First-principles data

Na₂Sb₂SeS₃ (space group R3̄m, No. 166) by MS-B86bl (remark: doubtful) => harmonic mean of the directional hole effective masses 1.051 m₀
BaCaSnAs₂ (space group Cmc2₁, No. 36) by BLYP => effective mass of electrons 0.53 m₀
CsCuBr₂ (space group P4/nmm, No. 129) by PBEsol+D3(BJ) => minimum optical phonon frequency ω_min at the Γ point (imaginary modes negative) 29.62 1/cm
Ni₃Ag₆InSb (space group Cm, No. 8), +1% uniaxial strain along [010] by DFT-r2SCAN => average DOS within approximately ±0.4 eV of the Fermi level 0.491 states/eV per atom